First-principles data

Compound	System	Functional	Remark	Dissociation energy at 0 K [eV]
gas-phase dissociation MeCHO⁺ → CH3CO⁺ + H	parent molecule: acetaldehyde	ωB97M-V//ωB97X-D3(BJ)	not checked against measurements	0.60
gas-phase dissociation WOCl4(OMe2)⁻ → WCl4(OMe2)⁻ + O	-	ωB97M-V//ωB97X-D3(BJ)	not checked against measurements	7.16
gas-phase dissociation AlH(SiMe3)⁻ → AlH⁻ + SiMe3	-	ωB97M-V//ωB97X-D3(BJ)	not checked against measurements	2.62
gas-phase fragmentation of the SbF<sub>4</sub>⁻ anion to SbF<sub>3</sub>⁻ and atomic fluorine	-	ωB97M-V//ωB97X-D3(BJ)	not checked against measurements	5.29